First-principles data

At the SevenNet-0 (machine-learned potential) level, Ni4SiGe3 [Pm, No. 6] (uniaxial strain ε = +0.5% along [100]) shows a V/N of 13.3 Å³/atom. At the r2SCAN level, SnSi2O6 [C2, No. 5] shows a V/N of 14.0 Å³/atom.